First-principles data

- 3R-niobium disulfide, two-dimensional crystal, 2 layers thick: DFT (PBEsol) WF 6.2 eV
- TiNbGe2Si2 (C2), (100) surface, thickness t = 4.3 Å: DFT (PBE) WF 4.4 eV
- orthorhombic platinum silicide, (010) surface, thickness t = 5.5 Å: PW91 WF 4.9 eV; vs experimental value: PtSi (Pnma): work function = 5.4 eV (300 K)
- L10 CoPt (P4/mmm), (110) surface, thickness t = 5.6 Å: DFT (PBEsol) WF 5.3 eV
- HfCoNiSi2 (I-4m2), (100) surface, thickness t = 7.5 Å: RPBE WF 4.3 eV
- HfMoN2 (P-6m2), (11-20) surface, thickness t = 5.9 Å: DFT-LDA WF 3.8 eV
- NbW (Cmmm), (100) surface, 6.4 Å film: DFT (PBE) WF 3.8 eV
- SiC (P63/mmc), (10-10) surface, 7.5 Å film: DFT (PBE) WF 6.0 eV; vs experimental value: SiC (hexagonal, P63mc): work function = 4.4 eV (300 K)
- IrNiGeSi (Pmm2), (110) surface, thickness t = 9.1 Å: r²SCAN+rVV10 WF 4.9 eV
- LaMn2Ge2 (I4/mmm), (101) surface, thickness t = 3.8 Å: DFT (PBE) WF 4.5 eV
- tetragonal silver(II) oxide, (001) surface, thickness t = 6.9 Å: DFT (PBE) WF 4.3 eV
- GePtS2Se2, Cl substituting for Se in a sheet, 1 in 12: DFT (PBEsol) (remark: doubtful) WF 4.9 eV